Computed values

crystal  symmetry  case  theory  theoretical widest gap near the Fermi level [eV]  theoretical gap between filled and empty levels [eV]
PbSi<sub>3</sub>C<sub>4</sub>  P3m1  gallium incorporated on the lead sublattice (Ga<sub>Pb</sub>), 1 out of 4  PBEsol  0.289  0.000
Mg6SeSTe4  C2/m  Vac_Mg⁰ (site 1 of 2), 36-atom cell  PBE0  1.109  0.467
ZrV<sub>2</sub>O<sub>6</sub>H<sub>2</sub>  -  nanosheet  HSE06  4.308  4.308
GaNbC2  P63mc  -  HSE03  0.700  0.700